Crystal; Space group; Case; Functional; Remark; Result
BaSrTiSe4; P21/m; -; DFT-PBEsol; -; calculated smallest direct gap 1.631 eV
BrH3Pb; #36; -; DFT (LDA); -; calculated smallest direct gap 2.529 eV
CsLi3S12Ta4; #204; -; DFT-PBEsol; doubtful: the gap is so narrow that the bands may be crossed or inverted; calculated smallest direct gap 0.123 eV
AgBa2F2LiTe2; #115; -; GW (G0W0@HSE06); -; "calculated smallest direct gap 3.516 eV; median energy of the optical transitions 6.425 eV"
Ba5SrTi4O14; Amm2; -; PBEsol+U; -; calculated smallest direct gap 2.227 eV
CaO8Sc4Sr; #38; -; DFT-r2SCAN; -; calculated smallest direct gap 3.414 eV
TiPtPb; F-43m; on the lattice of HfPtPb; DFT-r2SCAN; doubtful: two programs disagree under PBEsol; calculated smallest direct gap 1.379 eV
HfPtSnTe6; #8; -; DFT-HSE06; -; calculated smallest direct gap 0.940 eV
AsCu3S3Se; #8; (010) biaxial strain, ε = -2.25%; HSE12s; doubtful; calculated smallest direct gap 0.859 eV
CdLaPS; #166; -; rev-vdW-DF2; -; calculated smallest direct gap 0.711 eV
Ba2Sb2Sr; #164; -; HSE06+SOC; -; calculated smallest direct gap 1.102 eV
C14H16Cl2N2O6; P-1; at 1 GPa; DD-RSH-CAM; -; calculated smallest direct gap 4.165 eV